DFT results

Within PBE0-D3(BJ)/SMD//B3LYP-D4 with no outer waters and a literature proton hydration energy, the aqueous equilibrium [Ti(H2O)6]³⁺ ⇌ [Ti(OH)(H2O)5]²⁺ + H⁺ (remark: the same calculation in ωB97M-V/SMD missed its lab check; the method's mean absolute error on like measurements is 4.1 log units) is found to have a negative base-10 logarithm of the acid dissociation constant at 25 °C of -5.0.
Within r2SCAN-D4/SMD//B3LYP-D4 with no outer waters and a literature proton hydration energy, the formation of the [PbF$_{2}$(OH)]⁻ anion by H⁺ release from aqueous [PbF$_{2}$(H$_{2}$O)] (remark: the same calculation in ωB97M-V/SMD missed its lab check; the method's mean absolute error on like measurements is 4.0 log units) is found to have a negative base-10 logarithm of the acid dissociation constant at 25 °C of 10.9.
Within DLPNO-CCSD(T)/CBS//B3LYP-D4 plus ωB97M-V/SMD solvation with no outer waters and a literature proton hydration energy, the aqueous equilibrium HS⁻ ⇌ S²⁻ + H⁺ (ligand, in any protonation state: sulfide) (remark: the same calculation in ωB97M-V/SMD missed its lab check; the method's mean absolute error on like measurements is 3.2 log units) is found to have a negative base-10 logarithm of the acid dissociation constant at 25 °C of 39.5.
Within r2SCAN-D4/SMD//B3LYP-D4 with 12 explicit outer waters, the aqueous equilibrium H2P2O7²⁻ ⇌ HP2O7³⁻ + H⁺ (ligand, in any protonation state: pyrophosphate) (remark: the method's mean absolute error on like measurements is 2.0 log units) is found to have a negative base-10 logarithm of the acid dissociation constant at 25 °C of 5.1.
H⁺ dissociation from aqueous [TaF$_{5}$(OH)]⁻ to form [TaOF$_{5}$]²⁻ was studied in ωB97M-V/C-PCM//B3LYP-D4 with no outer waters and a literature proton hydration energy (remark: the same calculation in ωB97M-V/SMD missed its lab check), where its negative base-10 logarithm of the acid dissociation constant at 25 °C equals 9.6.
the formation of the [Pd(OH)$_{3}$(H$_{2}$O)]⁻ anion by H⁺ release from aqueous [Pd(OH)$_{2}$(H$_{2}$O)$_{2}$] was studied in DLPNO-CCSD(T)/CBS//B3LYP-D4 plus ωB97M-V/SMD solvation with no outer waters and a literature proton hydration energy (remark: the same calculation in ωB97M-V/SMD missed its lab check; the method's mean absolute error on like measurements is 4.4 log units), where its negative base-10 logarithm of the acid dissociation constant at 25 °C equals 11.6.
Within LC-ωPBE-D3(BJ)/SMD//B3LYP-D4 with no outer waters and a literature proton hydration energy, the formation of the [Cu(C$_{5}$H$_{7}$O$_{2}$)(OH)]⁻ anion by H⁺ release from aqueous [Cu(C$_{5}$H$_{7}$O$_{2}$)(H$_{2}$O)] (ligand, in any protonation state: acetylacetonate) (remark: the same calculation in ωB97M-V/SMD missed its lab check; the method's mean absolute error on like measurements is 4.1 log units) is found to have a negative base-10 logarithm of the acid dissociation constant at 25 °C of 13.8.
Within r2SCAN-D4/SMD//B3LYP-D4 with 12 explicit outer waters, the aqueous equilibrium [Bi(NH3)2(H2O)6]³⁺ ⇌ [Bi(NH3)2(OH)(H2O)3]²⁺ + 2 H2O + H⁺ (remark: the same calculation in ωB97M-V/SMD missed its lab check; the method's mean absolute error on like measurements is 2.6 log units) is found to have a negative base-10 logarithm of the acid dissociation constant at 25 °C of 0.8.
Within ωB97M-V/SMD//B3LYP-D4 with 12 explicit outer waters plus a DLPNO-CCSD(T) correction found without them, H⁺ dissociation from aqueous [PO$_{2}$(OH)$_{2}$]⁻ to form [PO$_{3}$(OH)]²⁻ (remark: the same calculation in ωB97M-V/SMD missed its lab check; the method's mean absolute error on like measurements is 1.9 log units) is found to have a negative base-10 logarithm of the acid dissociation constant at 25 °C of 7.1.
the acid dissociation [Co(NO$_{3}$)(H$_{2}$O)$_{5}$]⁺ ⇌ [Co(NO$_{3}$)(OH)(H$_{2}$O)$_{4}$] + H⁺ in water (ligand, in any protonation state: nitrate) was studied in LC-ωPBE-D3(BJ)/SMD//B3LYP-D4 with no outer waters and a literature proton hydration energy (remark: the same calculation in ωB97M-V/SMD missed its lab check; the method's mean absolute error on like measurements is 4.1 log units), where its negative base-10 logarithm of the acid dissociation constant at 25 °C equals 11.8.
Within r2SCAN-D4/SMD//B3LYP-D4 with no outer waters and a literature proton hydration energy, the ionization equilibrium [Mg(HO$_{2}$)(H$_{2}$O)$_{5}$]⁺ ⇌ H⁺ + [Mg(HO$_{2}$)(OH)(H$_{2}$O)$_{3}$] + H$_{2}$O in aqueous media (ligand, in any protonation state: peroxide) (remark: the same calculation in ωB97M-V/SMD missed its lab check; the method's mean absolute error on like measurements is 4.0 log units) is found to have a negative base-10 logarithm of the acid dissociation constant at 25 °C of 14.0.
H⁺ dissociation from C$_{4}$H$_{14}$N$_{3}$⁺ (the conjugate acid of C$_{4}$H$_{13}$N$_{3}$) in aqueous medium (ligand, in any protonation state: diethylenetriamine) was studied in ωB97M-V/C-PCM//B3LYP-D4 with no outer waters and a literature proton hydration energy (remark: the same calculation in ωB97M-V/SMD missed its lab check), where its negative base-10 logarithm of the acid dissociation constant at 25 °C equals 9.5.
Within ωB97M-V/SMD//B3LYP-D4 with no outer waters and a literature proton hydration energy, the formation of the [PdCl$_{2}$(OH)(H$_{2}$O)]⁻ anion by H⁺ release from aqueous [PdCl$_{2}$(H$_{2}$O)$_{2}$] (remark: this method missed its lab check; the method's mean absolute error on like measurements is 4.1 log units) is found to have a negative base-10 logarithm of the acid dissociation constant at 25 °C of 5.0 and a ΔG° of reaction at 25 °C of 28.5 kJ/mol.
the acid dissociation [Cu(C$_{5}$H$_{7}$O$_{2}$)(H$_{2}$O)$_{4}$]⁺ ⇌ [Cu(C$_{5}$H$_{7}$O$_{2}$)(OH)(H$_{2}$O)$_{3}$] + H⁺ in water (ligand, in any protonation state: acetylacetonate) was studied in r2SCAN-D4/SMD//B3LYP-D4 with 12 explicit outer waters (remark: the same calculation in ωB97M-V/SMD missed its lab check; the method's mean absolute error on like measurements is 2.6 log units), where its negative base-10 logarithm of the acid dissociation constant at 25 °C equals 5.1.
Within r2SCAN-D4/SMD//B3LYP-D4 with 12 explicit outer waters, the aqueous equilibrium [Cu(C4H4O6)(H2O)3] ⇌ [Cu(C4H3O6)(H2O)3]⁻ + H⁺ (ligand, in any protonation state: L-tartrate) (remark: the same calculation in ωB97M-V/SMD missed its lab check; the method's mean absolute error on like measurements is 2.6 log units) is found to have a negative base-10 logarithm of the acid dissociation constant at 25 °C of 4.9.
Within PBE0-D3(BJ)/SMD//B3LYP-D4 with 12 explicit outer waters, the aqueous equilibrium [Mg(NH3)(H2O)5]²⁺ ⇌ [Mg(NH3)(OH)(H2O)4]⁺ + H⁺ (remark: the same calculation in ωB97M-V/SMD missed its lab check; the method's mean absolute error on like measurements is 2.2 log units) is found to have a negative base-10 logarithm of the acid dissociation constant at 25 °C of 6.7.
the solution-phase ionization [MoO(OH)$_{4}$]⁻ + H$_{2}$O ⇄ [MoO(OH)$_{5}$]²⁻ + H⁺ (solvent: water) was studied in LC-ωPBE-D3(BJ)/SMD//B3LYP-D4 with no outer waters and a literature proton hydration energy (remark: the same calculation in ωB97M-V/SMD missed its lab check; the method's mean absolute error on like measurements is 4.1 log units), where its negative base-10 logarithm of the acid dissociation constant at 25 °C equals 25.5.
Within PBE0-D3(BJ)/SMD//B3LYP-D4 with 12 explicit outer waters, the aqueous equilibrium [MoO2Cl2(H2O)2] ⇌ [MoO2Cl2(OH)(H2O)]⁻ + H⁺ (remark: the same calculation in ωB97M-V/SMD missed its lab check; the method's mean absolute error on like measurements is 2.2 log units) is found to have a negative base-10 logarithm of the acid dissociation constant at 25 °C of -0.2.
Within PBE0-D3(BJ)/SMD//B3LYP-D4 with no outer waters and a literature proton hydration energy, the reaction [Fe(NH$_{3}$)$_{2}$(H$_{2}$O)$_{4}$]³⁺ ⇌ [Fe(NH$_{3}$)$_{2}$(OH)(H$_{2}$O)$_{3}$]²⁺ + H⁺ in aqueous solution (remark: the same calculation in ωB97M-V/SMD missed its lab check; the method's mean absolute error on like measurements is 4.1 log units) is found to have a negative base-10 logarithm of the acid dissociation constant at 25 °C of -4.4.
the formation of the [Ge(C$_{2}$O$_{4}$)(OH)$_{3}$(H$_{2}$O)]⁻ anion by H⁺ release from aqueous [Ge(C$_{2}$O$_{4}$)(OH)$_{2}$(H$_{2}$O)$_{2}$] (ligand, in any protonation state: oxalate) was studied in ωB97M-V/SMD//B3LYP-D4 with no outer waters and a literature proton hydration energy (remark: this method missed its lab check; the method's mean absolute error on like measurements is 4.1 log units), where its negative base-10 logarithm of the acid dissociation constant at 25 °C equals -4.6 and its ΔG° of reaction at 25 °C equals -26.4 kJ/mol.
Within ωB97M-V/SMD//B3LYP-D4 with 12 explicit outer waters, the acid dissociation [In(OH)$_{3}$(H$_{2}$O)$_{3}$] ⇌ [In(OH)$_{4}$(H$_{2}$O)]⁻ + H$_{2}$O + H⁺ in aqueous solution (remark: this method missed its lab check; the method's mean absolute error on like measurements is 1.6 log units) is found to have a negative base-10 logarithm of the acid dissociation constant at 25 °C of 11.9 and a ΔG° of reaction at 25 °C of 68.0 kJ/mol.
the dissociation of aqueous [Ga(OH)(H$_{2}$O)$_{5}$]²⁺ into [Ga(OH)$_{2}$(H$_{2}$O)$_{4}$]⁺ and H⁺ was studied in PBE0-D3(BJ)/SMD//B3LYP-D4 with 12 explicit outer waters (remark: the same calculation in ωB97M-V/SMD missed its lab check; the method's mean absolute error on like measurements is 2.2 log units; a structure keeps a stray imaginary mode), where its negative base-10 logarithm of the acid dissociation constant at 25 °C equals 3.1.
the dissociation of aqueous [Ga(CH$_{3}$N$_{5}$)(OH)(H$_{2}$O)$_{4}$]²⁺ into [Ga(CH$_{3}$N$_{5}$)(OH)$_{2}$(H$_{2}$O)$_{3}$]⁺ and H⁺ (ligand, in any protonation state: 5-aminotetrazolate) was studied in ωB97M-V/SMD//B3LYP-D4 with no outer waters and a literature proton hydration energy (remark: this method missed its lab check; the method's mean absolute error on like measurements is 4.1 log units), where its negative base-10 logarithm of the acid dissociation constant at 25 °C equals 1.0 and its ΔG° of reaction at 25 °C equals 5.5 kJ/mol.
the dissociation of aqueous [Pb(NH$_{2}$OH)(H$_{2}$O)$_{5}$]²⁺ into [Pb(NH$_{2}$OH)(OH)(H$_{2}$O)$_{4}$]⁺ and H⁺ (ligand, in any protonation state: hydroxylamine) was studied in LC-ωPBE-D3(BJ)/SMD//B3LYP-D4 with no outer waters and a literature proton hydration energy (remark: the same calculation in ωB97M-V/SMD missed its lab check; the method's mean absolute error on like measurements is 4.1 log units), where its negative base-10 logarithm of the acid dissociation constant at 25 °C equals 8.1.